We ran DFT-r2SCAN on NdOs<sub>4</sub>B<sub>4</sub> (P4<sub>2</sub>/n) and found that its single-crystal elastic constant C16 is 20.0 GPa.

When C<sub>4</sub>H<sub>12</sub>CaO<sub>10</sub> (P-1) is calculated with r2SCAN+rVV10, the single-crystal elastic constant C11 is 62.4 GPa, the single-crystal elastic constant C12 is 20.8 GPa, the single-crystal elastic constant C13 is 29.0 GPa, the single-crystal elastic constant C22 is 55.6 GPa, the single-crystal elastic constant C23 is 36.7 GPa and the single-crystal elastic constant C33 is 77.1 GPa.

When C<sub>8</sub>H<sub>8</sub>EuNO<sub>9</sub> (P-1) is calculated with r2SCAN+rVV10, the single-crystal elastic constant C11 is 33.6 GPa, the single-crystal elastic constant C12 is 17.1 GPa, the single-crystal elastic constant C13 is 18.4 GPa, the single-crystal elastic constant C22 is 46.8 GPa, the single-crystal elastic constant C23 is 19.9 GPa and the single-crystal elastic constant C33 is 117 GPa.

We ran r2SCAN+rVV10 on C<sub>9</sub>H<sub>16</sub>O<sub>5</sub>Si<sub>2</sub> (C2/c) and found that its single-crystal elastic constant C44 is 3.4 GPa, its single-crystal elastic constant C55 is 6.9 GPa, its single-crystal elastic constant C66 is 8.7 GPa, its single-crystal elastic constant C15 is -2.6 GPa, its single-crystal elastic constant C25 is 1.2 GPa and its single-crystal elastic constant C35 is 4.1 GPa.

When Y<sub>3</sub>MgPt<sub>12</sub> (P4/mmm) is calculated with DFT-r2SCAN, the single-crystal elastic constant C11 is 266 GPa, the single-crystal elastic constant C12 is 152 GPa, the single-crystal elastic constant C13 is 153 GPa, the single-crystal elastic constant C33 is 265 GPa, the single-crystal elastic constant C44 is 90.3 GPa and the single-crystal elastic constant C66 is 88.9 GPa.

When MgTiCuZn (F-43m) is calculated with DFT-r2SCAN, the single-crystal elastic constant C11 is 142 GPa, the single-crystal elastic constant C12 is 83.2 GPa and the single-crystal elastic constant C44 is 88.4 GPa.

When La2AuIn (P4/mmm) is calculated with DFT-r2SCAN, the single-crystal elastic constant C11 is 78.6 GPa, the single-crystal elastic constant C12 is 44.4 GPa, the single-crystal elastic constant C13 is 52.2 GPa, the single-crystal elastic constant C33 is 82.2 GPa, the single-crystal elastic constant C44 is 24.2 GPa and the single-crystal elastic constant C66 is 28.9 GPa.

We ran DFT-r2SCAN on SrCuZnGa<sub>2</sub> (I-4m2) and found that its single-crystal elastic constant C11 is 123 GPa, its single-crystal elastic constant C12 is 21.3 GPa, its single-crystal elastic constant C13 is 49.7 GPa, its single-crystal elastic constant C33 is 92.9 GPa, its single-crystal elastic constant C44 is 28.2 GPa and its single-crystal elastic constant C66 is 24.6 GPa.

When Ba<sub>2</sub>Sr<sub>3</sub>Pd (Immm) is calculated with DFT-r2SCAN, the single-crystal elastic constant C11 is 25.0 GPa, the single-crystal elastic constant C12 is 10.0 GPa, the single-crystal elastic constant C13 is 4.8 GPa, the single-crystal elastic constant C22 is 27.4 GPa, the single-crystal elastic constant C23 is 8.8 GPa and the single-crystal elastic constant C33 is 20.6 GPa.

When α-Mn-type Sc<sub>5</sub>Re<sub>24</sub> is calculated with DFT-r2SCAN, the single-crystal elastic constant C11 is 510 GPa, the single-crystal elastic constant C12 is 196 GPa and the single-crystal elastic constant C44 is 93.6 GPa.

We ran DFT-r2SCAN on Sr<sub>2</sub>YGeS<sub>5</sub> (Cmc2<sub>1</sub>) and found that its single-crystal elastic constant C44 is 21.6 GPa, its single-crystal elastic constant C55 is 30.0 GPa and its single-crystal elastic constant C66 is 30.2 GPa.

When YHf<sub>5</sub>N<sub>6</sub> (C2/m) is calculated with DFT-r2SCAN, the single-crystal elastic constant C46 is 40.5 GPa.